Calculated properties

| crystal | symmetry | system | experimental value | functional | remark | result |
|---|---|---|---|---|---|---|
| harmunite (CaFe2O4) | - | - | ordered moment 4 μB (for Fe, 4.2 K) | PBE+U | - | largest spin moment on one atom 4.260 μB |
| K2SbNbO6 | Pmm2 | - | - | PBEsol | - | volume 12.6 Å³/atom |
| antiperovskite Fe3GaC | - | nonmagnetic calculation | - | LDA | doubtful: it includes the strain energy of another functional's geometry | energy relative to the ferromagnetic start -11.33 meV per Fe atom |
| CdZn3S2Se2 | R3m | ε_biax = +1.2% in the (11-20) plane | - | HSE06 | - | theoretical band gap 2.24 eV |